DFT results

RPBE on r²SCAN geometries gives W migration by the vacancy mechanism in Au (Fm-3m) (on Au's site, paired with a vacancy of Au) a μ(W) in the lowest-energy state of 0.98 μB.
PBEsol gives the solute W on the (111) surface of Rh (Fm3̄m, no. 225) (unreconstructed stepped (332) surface, 12.3 Å wide terraces, close-packed B steps with triangular microfacets, one first-layer Rh at the step bottom replaced by W every 8.0 Å along the step) a μ(W) of 0.0 μB.